Simulation summary

La2CoGeN (P21/m, No. 11) was studied in DFT-r2SCAN, where its mean La Bader volume equals 22.5 Å3, its mean Co Bader volume equals 16.0 Å3, its mean Ge Bader volume equals 28.7 Å3 and its mean N Bader volume equals 15.1 Å3.

SrNiF4 (Cmcm, No. 63) was studied in r2SCAN+U, where its size of the Ni NMR quadrupolar coupling CQ equals 12.4 MHz and its highest nuclear quadrupole resonance frequency of nickel equals 6.19 MHz.

RbLiSb2Se4 (Cmcm) was studied in r2SCAN+rVV10, where its mean Rb Bader volume equals 27.1 Å3, its mean Li Bader volume equals 3.5 Å3, its mean Sb Bader volume equals 22.9 Å3 and its mean Se Bader volume equals 34.7 Å3.

Within DFT-r2SCAN, A-site-ordered perovskite SrCu3Ru4O12 is found to have a K/μ of 2.31, a longitudinal elastic wave velocity (vl) of 7.24 km s⁻¹, a shear-wave speed cs of 3.80 km s⁻¹, an average speed of sound of 4.25 km s⁻¹, a Debye characteristic temperature of 581 K and a minimum phonon thermal conductivity of 1.7 W/(m K).